Formula, Space group, Method, Magnetic moment [μB per atom]
Zn2GeSiP4, I-4, r2SCAN, 0.00
orthorhombic Nb2N3, "Pnma, No. 62", r2SCAN, 0.00